First-principles data

At the r²SCAN+U level, Co3(HPO4)(PO4)(OH)2 (space group P1) shows a ρ of 3.76 g/cc. According to DFT-PBE, NaCl-type HoN has a shear modulus of 129 GPa and a Young's modulus (Y) of 307 GPa. According to DFT-PBE, Tl3GaCl6 (space group P21/c) has a V/N of 31.0 Å³/atom. At the hybrid DFT (HSE06) level, NaLiTiO₃ (space group C2/m) shows a calculated band-gap energy of 4.73 eV. According to DFT-PBE, CuPtO₃ (space group Cmmm) has a ρ of 8.67 g/cc, a formation energy ΔE_cp relative to the most competing phases of 71 meV/atom, an atomisation energy per atom of 4.13 eV atom⁻¹ and a N(E_F) of 0.58 per eV per atom. At the PBE0 level, ScF₃ (space group P6/mmm) shows an E_form of -4.19 eV atom⁻¹. When ScF3 (ReO3 type, Pm-3m) is measured, the formation enthalpy is -1585.3 kJ/mol, or -4.1076 eV/atom (298 K). According to DFT (r2SCAN), LiSi₂BO₆ (space group I4̄) has a r2SCAN electronic dielectric constant of 2.53. According to r²SCAN+rVV10, CsPd₂Sb₂ (space group C2/m) has a magnetic moment per atom of 0.00 μB per atom.